When a Co_Zn center in AgPS4Zn (space group Pna21, no. 33) is calculated with r²SCAN with HSE06 band edges (remark: further charges may be stable), the trap level Et − Ev (+/0) is 0.29 eV, the trap depth Ec − Et (+/0) is 3.10 eV, the trap level Et − Ev (0/−) is 2.12 eV and the trap depth Ec − Et (0/−) is 1.28 eV. When an Ag_Hg center in AgCuHgS4Si (space group I-4, no. 82) (at the chemical potential limit most favorable to the defect) is calculated with r²SCAN with HSE06 band edges, the defect formation energy with EF halfway between the VBM and CBM is 0.22 eV. When a Cl_O center in brannerite-type magnesium metavanadate (4i site at (0.35, 0, 0.89), under the growth conditions most favorable for the defect) is calculated with r²SCAN with HSE06 band edges, the defect formation energy with EF halfway between the VBM and CBM is 0.79 eV. We ran r²SCAN on the Ga3NiRu2 (001) surface (space group Cmmm, no. 65) (terminated by a half layer of Ga over NiRu2) and found that its surface energy γ is 2.29 J m-2. When In vacancy in delafossite AgInO2 (space group R-3m) (in equilibrium with the phases into which the crystal would decompose) is calculated with r²SCAN with HSE06 band edges, the formation energy (charge +1, Fermi level at VBM) is 5.96 eV, the formation energy (charge -2, Fermi level at VBM) is 6.73 eV and the formation energy (charge -3, Fermi level at VBM) is 7.87 eV. We ran r²SCAN on the (100) surface of Li3PS4 (space group Pmn21) (ending in Li over S, from the bulk band edges) and found that its ionization potential is 5.50 eV. We ran r²SCAN+rVV10 on the InOSr3 (100) surface (space group Pm-3m, no. 221) (terminated by Sr2O over SrIn) and found that its work function φ is 2.60 eV. When a Zn_i center in O3Sr2Zn (space group Pnma, no. 62) is calculated with r²SCAN with HSE06 band edges (remark: further charges may be stable), the no. of unpaired electrons for defect charge +2 is 0.00, the no. of unpaired electrons for defect charge +1 is 1 and the no. of unpaired electrons for defect charge 0 is 0.00. We ran r²SCAN on the Ag2Zr (101) surface (space group I4/mmm, no. 139) (terminated by Zr over Ag and, on the other side, terminated by Ag over Ag) and found that its average surface energy of the two slab faces is 1.69 J m-2 and its directionally averaged mean tensile surface stress f is 1.3 N/m. When interstitial O in zircon-type ScPO4 (space group I41/amd) is calculated with r²SCAN with HSE06 band edges (remark: further charges may be stable), the ZPL energy for hole capture by the -2 charge state is 3.44 eV, the Franck–Condon relaxation energy on hole trapping by the -2 charge state is 1.53 eV, the Eem (radiative h⁺ capture, initial charge -2) is 1.91 eV and the spectral width of the emission at T = 300 K (h⁺ capture, initial q = -2) is 0.78 eV. We ran r²SCAN+rVV10 on a disordered solid solution of Ge0.938Fe0.062Se2 (space group I-42d, no. 122) and found that its cell volume per atom is 26.7 A^3/atom. When the (001) surface of Y2CoF8 (space group C2/m) (ending in half a plane of Co over F) is calculated with r²SCAN+U, the bulk CBM minus lowest unoccupied surface-state energy is 1.06 eV and the isotropic surface stress f (tensile positive) is 0.4 N/m. We ran r²SCAN with HSE06 band edges on a V_O center in RbHSO4 (rubidium hydrogen sulphate) (space group Pc, no. 7) (2a (0.5, 0.19, 0.08)) (remark: further charges may be stable) and found that its E_ZPL (electron capture, initial charge +1) is 5.78 eV, its lattice reorganization energy λ (e⁻ capture, initial q = +1) is 3.11 eV, its luminescence band maximum for radiative capture of an electron by the defect with charge +1 is 2.67 eV and its free-to-bound emission linewidth at 300 K (electron capture in charge state +1) is 1.21 eV. When a disordered solid solution of Pb0.257Ca0.743Te (space group Fm-3m, no. 225) is calculated with r²SCAN+rVV10, the formation energy from the elements is -1.54 eV/atom. When the BRh2 (001) surface (space group Pnma, no. 62) (terminated by Rh over RhB) is calculated with r²SCAN, the outward displacement of the outermost Rh atoms relative to the slab centre is -0.01 Å. We ran r²SCAN+rVV10 on AuSe (gold monoselenide) (space group C2/m, no. 12) and found that its area-normalized exfoliation energy is 26.4 meV/Å², its energy of exfoliation is 154 meV/atom and its ionisation energy of the monolayer is 5.98 eV.